According to r2SCAN meta-GGA, MgSi<sub>23</sub> [Pm-3n] (for T = 600 K) has a cubic forces at classical thermal displacements percent of harmonic of 24, a four phonon percent of heat carrying phonons scattering of 21 and a tunnelling percent of conductivity of 13.
According to r2SCAN+rVV10, Sr<sub>2</sub>CaSe<sub>3</sub> [P-3m1] (for T = 300 K) has a cubic forces at classical thermal displacements percent of harmonic of 18, a four phonon percent of heat carrying phonons scattering of 13 and a tunnelling percent of conductivity of 2.
At the r2SCAN+U level, Co(VO)<sub>2</sub>(PO<sub>4</sub>)<sub>2</sub> [P2<sub>1</sub>/c] (for T = 300 K) shows a cubic forces at classical thermal displacements percent of harmonic of 14, a four phonon percent of heat carrying phonons scattering of 14 and a tunnelling percent of conductivity of 13.
According to r2SCAN meta-GGA, Ca<sub>2</sub>PdNbO<sub>6</sub> [P2<sub>1</sub>/m] (for T = 600 K) has a cubic forces at classical thermal displacements percent of harmonic of 23, a four phonon percent of heat carrying phonons scattering of 15 and a tunnelling percent of conductivity of 29.
According to r2SCAN meta-GGA, BaMn<sub>2</sub>P<sub>2</sub> [I4/mmm] (for T = 600 K) has a cubic forces at classical thermal displacements percent of harmonic of 27, a four phonon percent of heat carrying phonons scattering of 18 and a tunnelling percent of conductivity of 3.
According to r2SCAN meta-GGA, Ba<sub>2</sub>SrRuO<sub>6</sub> [I4/m] (for T = 300 K) has a cubic forces at classical thermal displacements percent of harmonic of 17, a four phonon percent of heat carrying phonons scattering of 24 and a tunnelling percent of conductivity of 26.
At the r2SCAN meta-GGA level, SrEr<sub>2</sub>O<sub>4</sub> [Pnma] (for T = 600 K) shows a cubic forces at classical thermal displacements percent of harmonic of 21, a four phonon percent of heat carrying phonons scattering of 13 and a tunnelling percent of conductivity of 20.
At the r2SCAN meta-GGA level, Mg<sub>2</sub>ZnSe<sub>2</sub>S [Cmc2<sub>1</sub>] (for T = 300 K) shows a cubic forces at classical thermal displacements percent of harmonic of 21, a four phonon percent of heat carrying phonons scattering of 11 and a tunnelling percent of conductivity of 1.
At the r2SCAN+U level, LiMnVF<sub>6</sub> [P4<sub>2</sub>nm] (for T = 300 K) shows a cubic forces at classical thermal displacements percent of harmonic of 21, a four phonon percent of heat carrying phonons scattering of 11 and a tunnelling percent of conductivity of 27.
At the r2SCAN meta-GGA level, MnP-type ZrTe (for T = 300 K) shows a cubic forces at classical thermal displacements percent of harmonic of 17, a four phonon percent of heat carrying phonons scattering of 4 and a tunnelling percent of conductivity of 1.
At the r2SCAN+U level, BaNiCr2O8 [R-3] (at 600 K) shows a cubic forces at classical thermal displacements percent of harmonic of 20, a four phonon percent of heat carrying phonons scattering of 17 and a tunnelling percent of conductivity of 26.
At the r2SCAN+U level, Mn<sub>4</sub>Nb<sub>2</sub>O<sub>9</sub> [P-3c1] (for T = 300 K) shows a cubic forces at classical thermal displacements percent of harmonic of 17, a four phonon percent of heat carrying phonons scattering of 8 and a tunnelling percent of conductivity of 17.
At the r2SCAN meta-GGA level, CuSi<sub>2</sub>P<sub>3</sub> [Cc] (for T = 300 K) shows a cubic forces at classical thermal displacements percent of harmonic of 16 and a four phonon percent of heat carrying phonons scattering of 5.
According to r2SCAN+rVV10, Sr4CaTe5 [I4/mmm] (at 600 K) has a cubic forces at classical thermal displacements percent of harmonic of 26, a four phonon percent of heat carrying phonons scattering of 22 and a tunnelling percent of conductivity of 8.
At the r2SCAN+rVV10 level, BaAu<sub>2</sub>S<sub>2</sub> [I4<sub>1</sub>/amd] (for T = 300 K) shows a cubic forces at classical thermal displacements percent of harmonic of 24, a four phonon percent of heat carrying phonons scattering of 20 and a tunnelling percent of conductivity of 10.
According to r2SCAN meta-GGA, HfO<sub>2</sub> [Pbca] (for T = 300 K) has a cubic forces at classical thermal displacements percent of harmonic of 12, a four phonon percent of heat carrying phonons scattering of 3 and a tunnelling percent of conductivity of 5.